Simulation summary

α-cristobalite SiO2(101) surface with 4.9 single silanol groups per nm², band of the C-H stretch of CH bonded to two O (one mode per cell) at the reacting site after the step O-Ru(C5H5)* + HCOOH → O-Ru(O2CH)* + CpH (earlier: RuCp2 binds at O-H and loses Cp as CpH), A_cell = 1.6 nm² by GGA-PBEsol (remark: the product may have lower forms) => mean bond length ⟨r⟩ of the stretching bonds 1.104 Å
β-Si3N4(0001) with NH2 and NH coverages of 6.0 and 6.0 nm⁻², band of the antisymmetric N-H stretch of weakly hydrogen-bonded NH2 bonded to Si (2 modes per cell) at the reacting site after the step N-H* + HfBr4 → N-HfBr3* + HBr, A_cell = 1.5 nm² by r2SCAN+rVV10 (remark: the product may have lower forms) => mean bond length ⟨r⟩ of the stretching bonds 1.012 Å, longitudinal Cartesian force constant between the bonded atoms 41.5 eV/Å², hydrogen-to-bromine distance in the hydrogen bond 2.73 Å